When VWRhIr in I-4m2, no. 119 is calculated with DFT-r2SCAN, the Ir 5d orbital occupancy per atom is 7.9 and the iridium 5d band centre (filled states only, Fermi level at zero) is -3.62 eV.